Calculated properties

At the DFT (r2SCAN) level, MgZnSe2 (space group Cm) (+1.6% biaxial strain in the (100) plane) shows an electron effective mass of 0.17 electron masses.

According to DFT-PBE, ordered Mg0.4Zn0.6S (space group R3m, no. 160) has an electron effective mass of 0.20 electron masses.